Calculated properties

Formula	Case	Theory	Remark	Result
Ga vacancy decorated with H near the interface of a pseudomorphic Al0.25Ga0.75N layer on GaN(0001)	4.2 Å into the Al0.25Ga0.75N from interface 1, the Ga face, (0001), of GaN against Al0.25Ga0.75N	HISS	one site in one model; one charge is only metastable; the defect moves or rebonds away from this site; a broken-symmetry spin state; the same calculation in HSE06 missed its lab check	trap energy E_T − E_V for the +2/+1 transition, with respect to the GaN valence band -0.56 eV
near-interface H_i at the GaN(1-100)/SiO2 interface	host a-SiO2, depth from interface 1: 0.1 Å, bonded neighbors: 1 O at q = +1, 1 Si at q = -1	DFT-r2SCAN	one site in one model; its depth differs with its charge; the same calculation in HSE06 missed its lab check	trap energy E_T − E_V for the +1/-1 transition, with respect to the GaN valence band 2.34 eV
complex of one nitrogen vacancy and 2 hydrogen atoms near the interface of Si3N4 on the polar surfaces of GaN	1.5 Å deep in a-Si3N4 on Ga-face GaN (0001), interface 1	HISS	one site in one model; a metastable level in HSE06; its rebonding leaves an atom further out short of a bond; the same calculation in HSE06 missed its lab check	trap energy E_T − E_V for the +1/0 transition, with respect to the GaN valence band 3.66 eV; trap energy E_T − E_V for the 0/-1 transition, with respect to the GaN valence band 2.62 eV
Ga vacancy near the interface of an Al2O3 layer on a GaN(0001) substrate	0.8 Å into the GaN from its (0001) gallium-face interface with Al2O3 (interface 1)	DFT-r2SCAN	one site in one model; a metastable level in HSE06; includes a wider rearrangement of the stack; the same calculation in HSE06 missed its lab check	trap energy E_T − E_V for the -1/-2 transition, with respect to the GaN valence band 1.20 eV